Computed values

* bare Ru(0001), Cl atom (in ClTi; bonded to Ti) of the adsorbed product of the step TiCl2* → TiCl* + Cl* (earlier: TiCl4 dissociates at its bond to Cl, then the fragment gives Cl to the face), coverage 0.99 per nm²: r2SCAN on r2SCAN+rVV10 geometries (remark: the product may have lower forms; a charge-transfer final state, so the main line may lie higher) Bader charge on core-ionised Cl, counting the hole's positive charge 0.01 e, adsorbate Bader electron gain in the core-hole state (overstates charge transfer) 0.78
* bare a-InGaZnO4, Cl atom (in ClH2Si; bonded to Si, and to Zn of the surface) of reacted SiH2Cl2 (split into ClH2Si (on O and Zn) and Cl (on Ga)), surface coverage 0.86 nm⁻²: r2SCAN on r2SCAN+rVV10 geometries (remark: one small patch, and a learned potential made the glass; other products may be lower) Bader effective charge of chlorine in the ground state -0.74 e, Bader charge on core-ionised Cl, counting the hole's positive charge -0.01 e, adsorbate Bader electron gain in the core-hole state (overstates charge transfer) 0.19
* bare (0001) surface of α-Al2O3, Cl atom (bonded to Si; one of 2 alike) of intact adsorbed SiHCl3, surface coverage 0.73 nm⁻²: r2SCAN on r2SCAN+rVV10 geometries (remark: at best metastable, as a reacted form is lower; a bond of the surface opens) Bader effective charge of chlorine in the ground state -0.72 e, Bader charge on core-ionised Cl, counting the hole's positive charge 0.03 e, adsorbate Bader electron gain in the core-hole state (overstates charge transfer) 0.14
* bare Cu(111) surface, Cl atom (bonded to Si) of intact adsorbed SiH3Cl, surface coverage 1.14 nm⁻²: r2SCAN on r2SCAN+rVV10 geometries (remark: at best metastable, as a reacted form is lower) Bader effective charge of chlorine in the ground state -0.74 e, Bader charge on core-ionised Cl, counting the hole's positive charge -0.08 e, adsorbate Bader electron gain in the core-hole state (overstates charge transfer) 0.62
* α-cristobalite SiO2(101) with 4.9 single silanols per nm², Cl atom (in Cl3H2HfO3Sn; bonded to Hf; accepting an H bond from O; one of 3 alike) of the adsorbed product of the step Sn-O-H* + HfCl4 → Sn-O-HfCl3* + HCl (earlier: SnCl4 binds at O-H and loses Cl as HCl, then H2O replaces the grafted group's Cl with OH, releasing HCl (three times)), coverage 0.61 per nm²: r2SCAN on r2SCAN+rVV10 geometries (remark: the product may have lower forms) Bader effective charge of chlorine in the ground state -0.66 e, Bader charge on core-ionised Cl, counting the hole's positive charge 0.08 e, adsorbate Bader electron gain in the core-hole state (overstates charge transfer) 0.08, range of initial-state Cl 2p3/2 core-level shifts among like atoms (max − min) 0.24 eV
* bare Mo(110) surface, Cl atom (in Cl3Si; bonded to Si, and to 2 Mo of the surface) of the adsorbed product of the step SiCl4 → SiCl3* + Cl*, surface coverage 0.89 nm⁻²: r2SCAN on r2SCAN+rVV10 geometries (remark: the product may have lower forms) Bader effective charge of chlorine in the ground state -0.69 e, Bader charge on core-ionised Cl, counting the hole's positive charge -0.12 e, adsorbate Bader electron gain in the core-hole state (overstates charge transfer) 0.63
* bare Ir(111) surface, Cl atom (in Cl3MoO; bonded to Mo) of reacted MoOCl4 (split into Cl3MoO (on Ir) and Cl (on Ir)), surface coverage 0.98 nm⁻²: r2SCAN on r2SCAN+rVV10 geometries (remark: other products may be lower) Bader effective charge of chlorine in the ground state -0.50 e
* bare C54-TiSi2(001), Cl atom (bonded to Zr, and to Ti of the surface; Cl-Zr 2.77 Å, Cl-surface Ti 2.64 Å; one of 2 alike) of intact adsorbed ZrCl4, coverage 0.64 per nm²: r2SCAN on r2SCAN+rVV10 geometries (remark: the thin slab distorts; the surface is metastable, as it has a lower form; partly dissociated, with a bond stretched by over 18%) Bader effective charge of chlorine in the ground state -0.71 e, Bader charge on core-ionised Cl, counting the hole's positive charge -0.06 e, adsorbate Bader electron gain in the core-hole state (overstates charge transfer) 0.52
* hydroxylated (-111) surface of monoclinic HfO2 with 2.3 terminal and 2.3 bridging OH groups per nm², Cl atom (bonded to Ti, and to Hf of the surface; one of 2 alike) of intact adsorbed TiCl4, surface coverage 0.76 nm⁻²: r2SCAN on r2SCAN+rVV10 geometries (remark: a bond of the surface opens) Bader effective charge of chlorine in the ground state -0.66 e, Bader charge on core-ionised Cl, counting the hole's positive charge 0.02 e, adsorbate Bader electron gain in the core-hole state (overstates charge transfer) 0.20, range of initial-state Cl 2p3/2 core-level shifts among like atoms (max − min) 0.07 eV
* clean TiN(100) slab, Cl atom (bonded to B, and to Ti of the surface; one of 3 alike) of intact adsorbed BCl3, surface coverage 0.86 nm⁻²: r2SCAN on r2SCAN+rVV10 geometries Bader effective charge of chlorine in the ground state -0.72 e, Bader charge on core-ionised Cl, counting the hole's positive charge -0.06 e, adsorbate Bader electron gain in the core-hole state (overstates charge transfer) 0.41, range of initial-state Cl 2p3/2 core-level shifts among like atoms (max − min) 0.17 eV
* bare W(110) surface, Cl atom (in Cl3Hf; bonded to Hf) of the adsorbed product of the step HfCl4 → HfCl3* + Cl*, surface coverage 0.88 nm⁻²: r2SCAN on r2SCAN+rVV10 geometries (remark: the product may have lower forms) Bader effective charge of chlorine in the ground state -0.64 e
* clean RuAl(110) slab, Cl atom (in Cl4Mo; bonded to Mo, and to Al and Ru of the surface) of reacted MoCl5 (split into Cl4Mo (on Al and Ru) and Cl (on Al and Ru)), surface coverage 1.00 nm⁻²: r2SCAN on r2SCAN+rVV10 geometries (remark: other products may be lower) Bader effective charge of chlorine in the ground state -0.67 e, Bader charge on core-ionised Cl, counting the hole's positive charge -0.09 e, adsorbate Bader electron gain in the core-hole state (overstates charge transfer) 0.59
* bare Al(111) surface, Cl atom (in Cl2MoO; bonded to Mo) of the adsorbed product of the step MoO2Cl2 → MoOCl2* + O*, surface coverage 0.91 nm⁻²: r2SCAN on r2SCAN+rVV10 geometries (remark: the product may have lower forms) Bader effective charge of chlorine in the ground state -0.61 e, Bader charge on core-ionised Cl, counting the hole's positive charge -0.04 e, adsorbate Bader electron gain in the core-hole state (overstates charge transfer) 0.70
* p(2×2) asymmetric-dimer reconstruction of clean Ge(100), Cl atom (bonded to Ge of the surface; one of 2 alike) of reacted Cl2 (split into 2 × Cl (on Ge)), surface coverage 0.78 nm⁻²: r2SCAN on r2SCAN+rVV10 geometries (remark: other products may be lower) Bader effective charge of chlorine in the ground state -0.55 e, Bader charge on core-ionised Cl, counting the hole's positive charge 0.08 e, adsorbate Bader electron gain in the core-hole state (overstates charge transfer) 0.34, range of initial-state Cl 2p3/2 core-level shifts among like atoms (max − min) 0.12 eV
* (2×1)-reconstructed Si(100) surface with one Si–OH and one Si–H per dimer, all Si–OH on the same side of the row, Cl atom (bonded to Al; one of 3 alike) of intact adsorbed AlCl3, surface coverage 0.85 nm⁻²: r2SCAN on r2SCAN+rVV10 geometries Bader effective charge of chlorine in the ground state -0.81 e, Bader charge on core-ionised Cl, counting the hole's positive charge 0.00 e, adsorbate Bader electron gain in the core-hole state (overstates charge transfer) 0.09, range of initial-state Cl 2p3/2 core-level shifts among like atoms (max − min) 0.31 eV
* β-Si3N4 (0001) surface without adsorbates, Cl atom (bonded to Si of the surface; Cl-surface Si 2.02 Å; one of 3 alike) of the adsorbed product of the step HfCl3* → HfCl2* + Cl* (earlier: HfCl4 dissociates at its bond to Cl), surface coverage 0.67 nm⁻²: r2SCAN on r2SCAN+rVV10 geometries (remark: the surface is metastable, as it has a lower form; the product may have lower forms) Bader effective charge of chlorine in the ground state -0.74 e, Bader charge on core-ionised Cl, counting the hole's positive charge 0.03 e, adsorbate Bader electron gain in the core-hole state (overstates charge transfer) 0.22, range of initial-state Cl 2p3/2 core-level shifts among like atoms (max − min) 0.22 eV
* gaseous chlorotrimethylsilane (SiMe3Cl), Cl atom (bonded to Si), isolated molecule: r2SCAN on r2SCAN+rVV10 geometries Bader effective charge of chlorine in the ground state -0.79 e, Bader charge on core-ionised Cl, counting the hole's positive charge 0.03 e
* bare Rh(111), Cl atom (bonded to 3 Rh of the surface) of reacted NbCl5 (split into Cl4Nb (on Rh) and Cl (on Rh)), coverage 1.01 per nm²: r2SCAN on r2SCAN+rVV10 geometries (remark: other products may be lower) Bader effective charge of chlorine in the ground state -0.38 e, Bader charge on core-ionised Cl, counting the hole's positive charge 0.00 e, adsorbate Bader electron gain in the core-hole state (overstates charge transfer) 0.70
* clean NiAl(110) slab, Cl atom (bonded to Al and 2 Ni of the surface) of reacted SOCl2 (split into OS (on Al and Ni) and 2 × Cl (on Al and Ni)), surface coverage 1.08 nm⁻²: r2SCAN on r2SCAN+rVV10 geometries (remark: other products may be lower) Bader effective charge of chlorine in the ground state -0.70 e, Bader charge on core-ionised Cl, counting the hole's positive charge -0.13 e, adsorbate Bader electron gain in the core-hole state (overstates charge transfer) 0.47
* bare CoSi2(111), ending in a Si-Co-Si trilayer, Cl atom (in Cl2W; bonded to W) of reacted WCl5 (split into Cl2W (on Co and Si), 2 × Cl (on Si) and Cl (on Co and Si)), coverage 0.91 per nm²: r2SCAN on r2SCAN+rVV10 geometries (remark: other products may be lower) Bader effective charge of chlorine in the ground state -0.51 e, Bader charge on core-ionised Cl, counting the hole's positive charge 0.03 e, adsorbate Bader electron gain in the core-hole state (overstates charge transfer) 0.85
* bare InP(110), Cl atom (bonded to In of the surface) of the adsorbed product of the step HfCl4 → HfCl3* + Cl*, coverage 0.68 per nm²: r2SCAN on r2SCAN+rVV10 geometries (remark: the product may have lower forms) Bader effective charge of chlorine in the ground state -0.64 e, Bader charge on core-ionised Cl, counting the hole's positive charge 0.06 e, adsorbate Bader electron gain in the core-hole state (overstates charge transfer) 0.25